First-principles data

CaGeP2O8 (space group C2/m); HSE06; ΔH<sub>f</sub>: -2.42 eV atom⁻¹
Ti<sub>4</sub>Cu<sub>3</sub>Hg (space group I4/mmm); BEEF-vdW; ΔH<sub>f</sub>: 0.07 eV atom⁻¹
CaLiSn (space group I4/mmm); WC; ΔH<sub>f</sub>: -0.52 eV atom⁻¹
PbMgCs2Te4 (space group I-42m, No. 121); rMS-RPBEl; ΔH<sub>f</sub>: -0.73 eV atom⁻¹
Li3Ba2SrP3 (space group R32); r2SCAN; ΔH<sub>f</sub>: -1.06 eV atom⁻¹
In<sub>3</sub>BN<sub>2</sub>P<sub>2</sub> (space group Pm); HSE06 (remark: doubtful: it includes the strain energy of another functional's geometry); ΔH<sub>f</sub>: -0.02 eV atom⁻¹
Cs<sub>2</sub>TaBiO<sub>6</sub> (space group Fm-3m); r2SCAN; ΔH<sub>f</sub>: -1.88 eV atom⁻¹
Ba<sub>2</sub>Au<sub>3</sub>Ga (space group Pmm2); r2SCAN+SOC; ΔH<sub>f</sub>: -0.75 eV atom⁻¹